DFT results

Compound; Space group; System; Functional; Conduction band minimum below the vacuum level [eV]
tetragonal ordered InP0.2As0.8(100) surface; I-4m2; 6.4 Å film; LDA; 4.63